First-principles data

Formula; System; Theory; Remark; Surface work function prior to functionalisation [eV]
bare Ta(110); ordered monolayer of the carboxylic acid C13H26O2 (R-COOH → RCOO* + ½ H2, R = dodecyl), 5.21 molecules per nm², 2 per cell; BEEF-vdW on rev-vdW-DF2 geometries; not checked against measurements; 5.01
clean Cu(111); ordered monolayer of the phosphonic acid C4H11O3P (R-PO(OH)2 → RPO3H* + ½ H2, R = butyl), 5.21 molecules per nm², 2 per cell; optB88-vdW on rev-vdW-DF2 geometries; "not checked against measurements; noisy by about 0.05 eV"; 5.08
clean Mo(110); ordered monolayer of the phosphonic acid C11H25O4P (R-PO(OH)2 → RPO3H* + ½ H2, R = 11-hydroxyundecyl), 4.77 molecules per nm², 1 per cell; optB88-vdW on rev-vdW-DF2 geometries; "not checked against measurements; noisy by about 0.05 eV"; 4.85
clean Co(0001); ordered monolayer of the amine C18H39N (R-NH2 → RNH2*, R = octadecyl), 3.81 molecules per nm², 1 per cell; optB88-vdW on rev-vdW-DF2 geometries; "not checked against measurements; noisy by about 0.05 eV"; 5.24
clean Ru(0001); ordered monolayer of the carboxylic acid C5H10O2 (R-COOH → RCOO* + ½ H2, R = butyl), 5.29 molecules per nm², 1 per cell; optB88-vdW on rev-vdW-DF2 geometries; "not checked against measurements; noisy by about 0.05 eV"; 5.32
clean W(110); ordered monolayer of the phosphonic acid C8H19O3P (R-PO(OH)2 → RPO3H* + ½ H2, R = octyl), 4.72 molecules per nm², 1 per cell; optB88-vdW on rev-vdW-DF2 geometries; "not checked against measurements; noisy by about 0.05 eV"; 5.07
clean Ag(111); ordered monolayer of the thiol C2H6S (R-SH → RS* + ½ H2, R = ethyl), 5.56 molecules per nm², 2 per cell; optB88-vdW on rev-vdW-DF2 geometries; "not checked against measurements; noisy by about 0.05 eV"; 4.79
bare TiN(100); ordered monolayer of the phosphonic acid C10H6F17O3P (R-PO(OH)2 → RPO3H* + ½ H2, R = 1H,1H,2H,2H-perfluorodecyl), 2.8 molecules per nm², 1 per cell; optB88-vdW on rev-vdW-DF2 geometries; "not checked against measurements; noisy by about 0.05 eV"; 3.19
clean Au(111); ordered monolayer of the thiol C11H25NS (R-SH → RS* + ½ H2, R = 11-aminoundecyl), 4.58 molecules per nm², 1 per cell; BEEF-vdW on rev-vdW-DF2 geometries; "not checked against measurements; without the herringbone reconstruction"; 5.34